Formula, Method, Remark, Result
amorphous Ta61Zr39 oxide, r2SCAN+rVV10, a learned potential made the glass; this method failed its lab check; its conductivities tend to be low, Allen-Feldman thermal conductivity at 600 K 0.913 W m⁻¹ K⁻¹
a-H40Si37B18C5 (ρ = 2.195 g/cm³), r2SCAN+rVV10, a learned potential made the glass; the alloy has partly unmixed; this method failed its lab check; its conductivities tend to be low, Allen-Feldman thermal conductivity at 100 K 0.363 W m⁻¹ K⁻¹; Allen-Feldman thermal conductivity at 150 K 0.474 W m⁻¹ K⁻¹; Allen-Feldman thermal conductivity at 200 K 0.542 W m⁻¹ K⁻¹; Allen-Feldman thermal conductivity at 250 K 0.585 W m⁻¹ K⁻¹; Allen-Feldman thermal conductivity at 400 K 0.651 W m⁻¹ K⁻¹; Allen-Feldman thermal conductivity at 500 K 0.670 W m⁻¹ K⁻¹
amorphous Ti88Ta12 oxide, r2SCAN+rVV10, a learned potential made the glass; this method failed its lab check; its conductivities tend to be low, Allen-Feldman thermal conductivity at 100 K 0.469 W m⁻¹ K⁻¹; Allen-Feldman thermal conductivity at 150 K 0.697 W m⁻¹ K⁻¹; Allen-Feldman thermal conductivity at 200 K 0.866 W m⁻¹ K⁻¹; Allen-Feldman thermal conductivity at 250 K 0.989 W m⁻¹ K⁻¹; Allen-Feldman thermal conductivity at 400 K 1.19 W m⁻¹ K⁻¹; Allen-Feldman thermal conductivity at 500 K 1.26 W m⁻¹ K⁻¹
a-(SnO2)0.589(SiO2)0.3(Ga2O3)0.111, r2SCAN+rVV10, a learned potential made the glass; this method failed its lab check; its conductivities tend to be low, Allen-Feldman thermal conductivity at 100 K 0.377 W m⁻¹ K⁻¹; Allen-Feldman thermal conductivity at 150 K 0.499 W m⁻¹ K⁻¹; Allen-Feldman thermal conductivity at 200 K 0.581 W m⁻¹ K⁻¹; Allen-Feldman thermal conductivity at 250 K 0.638 W m⁻¹ K⁻¹; Allen-Feldman thermal conductivity at 400 K 0.730 W m⁻¹ K⁻¹; Allen-Feldman thermal conductivity at 500 K 0.759 W m⁻¹ K⁻¹
a-Si95N5 (ρ = 2.297 g/cm³), r2SCAN+rVV10, a learned potential made the glass; this method failed its lab check; its conductivities tend to be low, Allen-Feldman thermal conductivity at 100 K 0.471 W m⁻¹ K⁻¹; Allen-Feldman thermal conductivity at 150 K 0.620 W m⁻¹ K⁻¹; Allen-Feldman thermal conductivity at 200 K 0.704 W m⁻¹ K⁻¹; Allen-Feldman thermal conductivity at 250 K 0.753 W m⁻¹ K⁻¹; Allen-Feldman thermal conductivity at 400 K 0.817 W m⁻¹ K⁻¹; Allen-Feldman thermal conductivity at 500 K 0.834 W m⁻¹ K⁻¹
a-Hf0.9Al0.1O0.78N0.78, r2SCAN+rVV10, a learned potential made the glass; this method failed its lab check; its conductivities tend to be low, Allen-Feldman thermal conductivity at 600 K 0.948 W m⁻¹ K⁻¹
a-(SiO2)0.802(Al2O3)0.198, r2SCAN+rVV10, a learned potential made the glass; this method failed its lab check; its conductivities tend to be low, Allen-Feldman thermal conductivity at 100 K 0.445 W m⁻¹ K⁻¹; Allen-Feldman thermal conductivity at 150 K 0.626 W m⁻¹ K⁻¹; Allen-Feldman thermal conductivity at 200 K 0.753 W m⁻¹ K⁻¹; Allen-Feldman thermal conductivity at 250 K 0.845 W m⁻¹ K⁻¹; Allen-Feldman thermal conductivity at 400 K 1.01 W m⁻¹ K⁻¹; Allen-Feldman thermal conductivity at 500 K 1.07 W m⁻¹ K⁻¹
a-(ZnO)0.455(Ga2O3)0.136(SiO2)0.239(SnO2)0.17, r2SCAN+rVV10, a learned potential made the glass; this method failed its lab check; its conductivities tend to be low, Allen-Feldman thermal conductivity at 100 K 0.416 W m⁻¹ K⁻¹; Allen-Feldman thermal conductivity at 150 K 0.535 W m⁻¹ K⁻¹; Allen-Feldman thermal conductivity at 200 K 0.611 W m⁻¹ K⁻¹; Allen-Feldman thermal conductivity at 250 K 0.663 W m⁻¹ K⁻¹; Allen-Feldman thermal conductivity at 400 K 0.744 W m⁻¹ K⁻¹; Allen-Feldman thermal conductivity at 500 K 0.770 W m⁻¹ K⁻¹